DFT results

monoclinic Sr2SnGeN (P21/m) was studied in r2SCAN+rVV10, where its elastic constant (C44) equals 35.1 GPa, its elastic constant (C55) equals 22.2 GPa, its elastic constant (C66) equals 27.9 GPa, its elastic constant (C15) equals 2.8 GPa, its elastic constant (C25) equals 1.4 GPa and its elastic constant (C35) equals -2.8 GPa.
Within DFT (r2SCAN), RuP3O9 (C2/c) is found to have an elastic constant (C46) of 15.1 GPa.
Within DFT (r2SCAN), hexagonal Ir2ZrSn (P63/mmc) is found to have an elastic constant (C11) of 309 GPa, an elastic constant (C12) of 190 GPa, an elastic constant (C13) of 142 GPa, an elastic constant (C33) of 271 GPa and an elastic constant (C44) of 63.0 GPa.
orthorhombic NbFeRhPt (Pmmm) was studied in DFT (r2SCAN), where its elastic constant (C11) equals 325 GPa, its elastic constant (C12) equals 164 GPa, its elastic constant (C13) equals 186 GPa, its elastic constant (C22) equals 400 GPa, its elastic constant (C23) equals 164 GPa and its elastic constant (C33) equals 334 GPa.
Within DFT (r2SCAN), monoclinic Ta6C5 (C2/m) is found to have an elastic constant (C44) of 202 GPa, an elastic constant (C55) of 215 GPa, an elastic constant (C66) of 178 GPa, an elastic constant (C15) of -32.2 GPa, an elastic constant (C25) of 31.7 GPa and an elastic constant (C35) of 0.6 GPa.
hexagonal Zr6CrAl2 (P-62m) was studied in DFT (r2SCAN), where its elastic constant (C11) equals 165 GPa, its elastic constant (C12) equals 57.4 GPa, its elastic constant (C13) equals 68.1 GPa, its elastic constant (C33) equals 117 GPa and its elastic constant (C44) equals 50.6 GPa.
Within DFT (r2SCAN), Ta3Nb4W2 (C2/m) is found to have an elastic constant (C46) of -0.9 GPa.
Within DFT (r2SCAN), tetragonal SrLaGe4 (I-4m2) is found to have an elastic constant (C11) of 94.5 GPa, an elastic constant (C12) of 34.7 GPa, an elastic constant (C13) of 42.6 GPa, an elastic constant (C33) of 108 GPa, an elastic constant (C44) of 30.5 GPa and an elastic constant (C66) of 22.9 GPa.
rhombohedral Sc4Rh2PdZn (R-3m) was studied in DFT (r2SCAN), where its elastic constant (C11) equals 184 GPa, its elastic constant (C12) equals 95.2 GPa, its elastic constant (C13) equals 90.6 GPa, its elastic constant (C33) equals 188 GPa, its elastic constant (C44) equals 44.3 GPa and its elastic constant (C14) equals -3.9 GPa.
Within DFT (r2SCAN), orthorhombic Ta5Pd (Cmmm) is found to have an elastic constant (C44) of 80.0 GPa, an elastic constant (C55) of 62.0 GPa and an elastic constant (C66) of 67.5 GPa.
monoclinic La4Ir2Zn (Cm) was studied in DFT (r2SCAN), where its elastic constant (C44) equals 14.8 GPa, its elastic constant (C55) equals 8.4 GPa, its elastic constant (C66) equals 19.2 GPa, its elastic constant (C15) equals 1.6 GPa, its elastic constant (C25) equals 1.7 GPa and its elastic constant (C35) equals -8.6 GPa.
Within DFT (r2SCAN), Cd3(BO3)2 (P-1) is found to have an elastic constant (C44) of 30.0 GPa, an elastic constant (C55) of 38.9 GPa, an elastic constant (C66) of 33.7 GPa, an elastic constant (C14) of -2.2 GPa, an elastic constant (C15) of -9.2 GPa and an elastic constant (C16) of -12.7 GPa.